Simulation summary

LC-ωPBE run on MgHg4SeTe4 (Imm2), at 2 GPa finished: average volume per atom = 30.7 Å^3/atom
PET-OMAD-S (machine-learned potential) run on monoclinic CuBS₂ (P2₁, monoclinic) (remark: without LO-TO splitting) finished: highest optical phonon frequency at Γ = 866 cm^-1
rVV10 run on monoclinic ordered In₀.₅Al₀.₅Cl₃ (C2, monoclinic) finished: directionally averaged hole effective mass (harmonic mean) = 2.071 m_0, GH = 9.96 GPa, Hill-averaged Young's modulus = 25.63 GPa, Poisson's ratio (Hill) = 0.287
DFT (r2SCAN) run on rhombohedral B₅P₂As₂Sb (R3m, rhombohedral) finished: lowest ω_opt(Γ) (< 0 if imaginary) = 90.38 cm^-1, Tr(κL)/3 at 300 K = 191.6 W/(m·K), κ_lat ⊥ c at 300 K = 249.8 W/(m·K), average κL at 300 K (isotopically pure) = 218.7 W/(m·K)
hybrid DFT (HSE06) run on orthorhombic ordered Hf₀.₂Zr₀.₈ (Immm, orthorhombic), (010) plane strained biaxially by -2% finished: density of states within about 0.2 eV of the Fermi energy = 0.596 states/eV per atom, strain-induced change in total energy = 12.95 meV/atom, average in-plane stress (tensile positive) = -4.565 GPa
DFT (r2SCAN) run on hexagonal Ta₂MoN₃ (P6̄2c, hexagonal) (remark: without LO-TO splitting) finished: highest optical phonon frequency at Γ = 683 cm^-1
SevenNet-0 (machine-learned potential) run on orthorhombic NbTiN₂ (Pmc2₁, orthorhombic) finished: lowest ω_opt(Γ) (< 0 if imaginary) = 124.4 cm^-1
MACE-MPA-0+D3(BJ) (machine-learned potential) run on monoclinic ordered Ba₀.₅Sr₀.₅CO₃ (P2₁/m, monoclinic) finished: θD from elastic constants = 329.9 K
PET-OMAD-S (machine-learned potential) run on monoclinic Rb₂AuAgS₂ (C2/m, monoclinic) finished: ΔEf = -0.68 eV per atom
vdW-DF3-opt1 run on BaSrSc4S4Se4 (C222) finished: electron band mass = 0.80 m_0
HSE06+D3(BJ) run on monoclinic ordered Sr₂TeBr₀.₅Cl₁.₅ (Cm, monoclinic) finished: average volume per atom = 31.4 Å^3/atom
DFT (r2SCAN) run on tetragonal VTaAl₆ (P4/mmm, tetragonal) finished: density = 5.426 g/cm³, mean distance to the closest neighbouring atom = 2.682 Å, a = 3.793 Å, length of lattice vector c = 8.374 Å, avg. NN distance at the V site (12 neighbors) = 2.754 Å